DFT results

Compound, Symmetry, Case, Theory, Remark, Result
wurtzite ZnO, P63mc, "vacancy of Zn next to interstitial H, charge -1", r²SCAN, -, 2-atom average of the Zn net atomic charge (Bader) at 3.4 Å from the defect center 1.27 e; 2-atom average of the Zn net atomic charge (Bader) at 3.6 Å from the defect center 1.27 e
clean surface of InGaZnO4 in the amorphous phase, -, "surface Zn atom (bonded to H and 3 O; 1.7 Å below the adsorbate-free surface's top heavy atom) beside intact adsorbed SiHMe3, coverage = 0.86/nm2", r2SCAN on r2SCAN+rVV10 geometries, "one small patch, and a learned potential made the glass; at best metastable, as a reacted form is lower", "Q_Bader of Zn (ground state) 1.24 e; final-state partial charge on Zn from Bader analysis, including the charge of the core hole 1.81 e"
Zn interstitial in a-MgAl2O4, -, "net charge +2, mean of the cells", r²SCAN, a learned potential made the glass, Bader atomic charge of Zn at the migration starting point 1.29 e; total magnetic moment in the initial state of migration 0 μB; nearest-neighbour distance of Zn in the initial state of migration 1.98 angstrom; host strain energy at the start of the migration path 2.92 eV
Al2 Cu1, I4/mcm, "zinc diffusion by exchange with a vacancy, on the Al sublattice, in a pair with one Al vacancy", r²SCAN, -, Bader charge of Zn in the lowest-energy configuration 0.13 e; magnetic moment of the zinc atom in the minimum-energy configuration 0.0 μB; ΔV_rel (ground state) -3.4 Å3; d_min(Zn-Cu) in the lowest-energy configuration 2.53 angstrom; d_min(Zn-Al) in the lowest-energy configuration 2.81 angstrom
single Zn atom on freestanding 1H-phase WS2 monolayer with two S vacancies on opposite faces at nearest sites, -, relaxed adsorption geometry, r2SCAN+rVV10, -, Bader partial charge of zinc 0.03 e; Hirshfeld spin moment of Zn 0.00 μB; total magnetic moment 0 μB; shortest Zn–S interatomic distance 3.76 angstrom; shortest Zn–W interatomic distance 4.11 angstrom
NiSi, Pnma, Zn on Ni's site, r²SCAN, -, "partial charge on zinc from Bader analysis 0.13 e; Zn site moment, m(Zn) 0.0 μB; relaxation volume ΔV_rel 6.1 Å3; d_min(Zn-Si) 2.38 angstrom; d_min(Zn-Ni) 2.59 angstrom"
Ru, Fm-3m, zinc on a ruthenium site at a coherent twin boundary (CTB) on (111), r²SCAN, -, "Bader charge of Zn at the site nearest the fault plane 0.31 e; dNN(Zn), site closest to fault plane 2.677 angstrom; net atomic charge of Zn from Bader analysis, far from the fault 0.30 e; nearest-neighbor distance of Zn far from the fault 2.719 angstrom; ΔV_rel at a site remote from the fault plane 0.7 Å3"
Zn_Ta substitutional defect in amorphous Ta36Si14N50, -, site average, r²SCAN, a learned potential made the glass, "Bader partial charge of zinc 0.78 e; QTAIM atomic volume of Zn 10.6 Å3; magnetic moment of the zinc atom, m(Zn) 0.0 μB; nearest-neighbor distance of Zn 2.13 angstrom"
O(2×1)/Mo(110) with threefold-hollow adsorption at θ_O = 0.5, -, "Zn atom (bonded to 2 C, and to 3 Mo of the surface) of intact adsorbed ZnEt2, coverage = 0.89/nm2", r2SCAN on r2SCAN+rVV10 geometries, "at best metastable, as a reacted form is lower", "Q_Bader of Zn (ground state) 0.59 e; final-state partial charge on Zn from Bader analysis, including the charge of the core hole 0.95 e; number of electrons gained by the adsorbate on core-hole formation from Bader analysis, which overestimates the charge transfer 0.73"